Calculations on Sc₃Ni₈Pt in R3m, #160 with r²SCAN + SOC yield a MAE density of 0.21 MJ/m³ and a magnetocrystalline anisotropy energy of 0.026 meV per magnetic atom. With r2SCAN, we obtain for amorphous AlO₁.₂₉N₀.₁₄ on a Si₃Ge substrate (remark: a learned potential made the glass; this method failed its lab check) a dielectric film density of 3.122 g/cc and an insulator ε_∞ of 2.936. Calculations on the 197Au Mössbauer effect in CsRb₂AuO in P4/mmm, #123 with r²SCAN+rVV10 yield a gold quadrupole splitting Δ of -0.06 mm/s, an EFG V_zz (Au) of -0.60 ×10²¹ V/m² and a η of the EFG at Au of 0.00. Calculations on SnAs₄Se₇ in P-3m1, #164 with HSE06 + SOC yield a σ_cc/τ at zero doping and T = 300 K of 8.4e-05 ×10¹⁸ per Ω m s and a σ_cc/τ at zero doping and T = 600 K of 0.0098 ×10¹⁸ per Ω m s. Calculations on interstitial P in bixbyite In2O3 in Ia-3 with r²SCAN with HSE06 band edges yield a (+/0) level relative to the valence band maximum of 2.57 eV. Calculations on Nb3Ir2Pt in P4/mmm with r2SCAN yield an EFG V_zz (Ir) of 5.48 ×10²¹ V/m², a η of the EFG at Ir of 0.00, a magnitude of e²qQ/h at the Ir site of 108 MHz, a position of the highest-frequency peak in the iridium NQR spectrum of 54.1 MHz, an EFG V_zz (Pt) of -5.93 ×10²¹ V/m² and a η of the EFG at Pt of 0.00. With r2SCAN, we obtain for BaIrAl₂ in R3m, #160 a magnitude of e²qQ/h at the Ir site of 566 MHz and a position of the highest-frequency peak in the iridium NQR spectrum of 283 MHz. Calculations on carborundum in P3m1, #156 with r2SCAN yield a refractive index for light polarized along the c axis of 2.595. Experiment gives SiC (carborundum) a refractive index of 2.697 (at 589 nm, along c).